compound  system  functional  remark  log10 of the zero-point-corrected reverse rate per second (at 125 °C)  log10 of the zero-point-corrected reverse rate per second (at 400 °C)
an N vacancy near the interface of Si2N2O on Si(001)  1.4 Å into the amorphous Si2N2O from interface 1, total charge +2, reaction: H in the N vacancy → the vacancy + H on a nearby anion  HSE06 + transition-state theory with a kT/h prefactor  one path at one site in one model; the products have a lower arrangement; not checked against measurements  5.9  9.0
a Ga dangling bond (backed by two As and one O) near the interface of Al2O3 on Ga-terminated GaAs(001)  0.5 Å into the GaAs from interface 2, the lower cation-terminated (001) face of GaAs against Al2O3, total charge 0, reaction: Ga• + NH3 → Ga-NH2 + H  HISS + transition-state theory with a kT/h prefactor  one path at one site in one model; the released atom ends up bonded, not free; not checked against measurements  6.4  9.3
a-Al2O3/a-SiO2 interface with a nearby oxygen vacancy  1.2 Å into the amorphous Al2O3 from interface 1, total charge +2, reaction: H in the O vacancy + H on a nearby anion → the vacancy + H2  r2SCAN + transition-state theory with a kT/h prefactor  one path at one site in one model; an end point may not be fully relaxed; more than one step, with one saddle converged; not checked against measurements  6.4  9.3
O vacancy near the interface of Hf0.5Zr0.5O2 on SiO2 on Si(001)  0.1 Å into the amorphous Hf0.5Zr0.5O2 from interface 2, the first interface of SiO2 with Hf0.5Zr0.5O2, total charge +1, reaction: H in the O vacancy → the vacancy + H on a nearby anion  HSE06 + transition-state theory with a kT/h prefactor  one path at one site in one model; the products have a lower arrangement; not checked against measurements  7.6  10.0
a Si dangling bond (backed by three N) near the interface of SiO2 on Si3N4  2.0 Å into the amorphous Si3N4 from interface 1, total charge 0, reaction: Si-H → bare Si + H on a nearby anion  r2SCAN + transition-state theory with a kT/h prefactor  one path at one site in one model; the products have a lower arrangement; not checked against measurements  -2.3  4.2
a-Al2O3/a-InGaZn4O7 interface with a nearby oxygen vacancy  0.7 Å into the amorphous Al2O3 from interface 1, total charge +1, reaction: H in the O vacancy → the vacancy + H on a nearby anion  HSE06 + transition-state theory with a kT/h prefactor  one path at one site in one model; the products have a lower arrangement; not checked against measurements  3.9  7.8
a Si dangling bond (backed by two O and one Si) near the interface of SiO2 on Si(001) (model 2)  0.9 Å into the amorphous SiO2 from interface 1, total charge +1, reaction: Si-H → bare Si + H in a nearby bond  r2SCAN + transition-state theory with a kT/h prefactor  one path at one site in one model; the same calculation in HSE06 missed its lab check  7.3  9.8
Ge dangling bond back-bonded to three Si atoms near the SiO2/relaxed Si0.75Ge0.25(001) interface  0.5 Å into the Si0.75Ge0.25 from interface 2, total charge 0, reaction: Ge• + H2 → Ge-H + H  r2SCAN + transition-state theory with a kT/h prefactor  one path at one site in one model; the released atom ends up bonded, not free; the same calculation in HSE06 missed its lab check  3.0  7.3
vacant O site near the interface of (001)-oriented monoclinic HfO2 on amorphous SiO2  6.0 Å into the amorphous SiO2 from interface 1, total charge 0, reaction: Si-Si + H2 → Si-H + H-Si  r2SCAN + transition-state theory with a kT/h prefactor  one path at one site in one model; an end point may not be fully relaxed; not checked against measurements  -17.5  -4.9
regular Si-O bond near the interface of HfO2/SiO2 on Si0.75Ge0.25(001) strained to Si  0.5 Å into the amorphous SiO2 from interface 1, the upper (001) face of Si0.75Ge0.25 against SiO2, total charge 0, reaction: Si-O + H2 → Si-H + H-O  HISS + transition-state theory with a kT/h prefactor  one path at one site in one model; may include a change elsewhere in the stack; not checked against measurements  -0.7  5.1
threefold-coordinated Ga atom with one dangling bond and three N neighbours, near the interface between Al2SiO5 and GaN(0001)  0.9 Å into the GaN from interface 1, the Ga face, (0001), of GaN against Al2SiO5, total charge 0, reaction: Ga• + HF → Ga-F + H  r2SCAN + transition-state theory with a kT/h prefactor  one path at one site in one model; not checked against measurements  3.8  7.8
a Ge dangling bond (backed by two Ge and one O) near the interface of GeO2 on Ge(001)  0.9 Å into the Ge from interface 1, total charge 0, reaction: Ge-H + H2O → Ge-OH + H2  r2SCAN+rVV10 + transition-state theory with a kT/h prefactor  one path at one site in one model; an end point may not be fully relaxed; more than one step, with one saddle converged; the products have a lower arrangement; not checked against measurements  7.5  9.9
a Si dangling bond (backed by three O) near the interface of SiO2 on the polar faces of 4H-SiC  4.6 Å into the amorphous SiO2 from interface 1, the Si face, (0001), of 4H-SiC against SiO2, total charge 0, reaction: Si-H + NH3 → Si-NH2 + H2  HISS + transition-state theory with a kT/h prefactor  one path at one site in one model; an end point may not be fully relaxed; more than one step, with one saddle converged; not checked against measurements  -20.3  -6.5
Si4O5N2 layer on Si(001)  Si dangling bond (backed by three Si, a centre of the Pb family) near the interface, 0.9 Å into the Si from interface 1, total charge 0, reaction: Si-H + HF → Si-F + H2  r2SCAN+rVV10 + transition-state theory with a kT/h prefactor  one path at one site in one model; not checked against measurements  -11.2  -1.1
host-network oxygen near the interface of a-InGaZnO4 covered by a-HfO2  1.4 Å into the amorphous InGaZnO4 from interface 1, total charge +1, reaction: O-H → H on another O, sought towards the channel's middle  HISS + transition-state theory with a kT/h prefactor  one path at one site in one model; the products have a lower arrangement; not checked against measurements  10.4  11.7
threefold-coordinated Si atom (Si_3≡Si•) near the interface of HfO2/SiO2 on Si(001)  0.4 Å into the Si from interface 1, the upper (001) face of Si against SiO2, total charge 0, reaction: Si-H → bare Si + H in a nearby bond  HISS + transition-state theory with a kT/h prefactor  one path at one site in one model; the products have a lower arrangement; the same calculation in HSE06 missed its lab check  3.5  7.6